Calculated properties

Fe5Si3 [Cmmm, #65] by PBEsol -> ΔEf -0.5 eV atom⁻¹ [measured: Fe5Si3 (P63/mcm): formation enthalpy -245 kJ/mol (298 K)]
sinoite (disilicon dinitride oxide) by r2SCAN -> ΔEf -1.9 eV atom⁻¹ [measured: formation enthalpy -1.84 eV/atom (sinoite, 298.15 K)]